[LDA] Li2CaI4 [C2/m], (010) surface, 11.4 Å film: ionization potential = 5.87 eV